Simulation summary

Calculations on Pb<sub>2</sub>ScUS<sub>6</sub> in P2<sub>1</sub>/c, monoclinic with DFT-r2SCAN yield a mean electron mass of 2.00 electron masses.